First-principles data

Within HSE06, InRhO3 perovskite is found to have a ΔE_f of -1.22 eV/atom.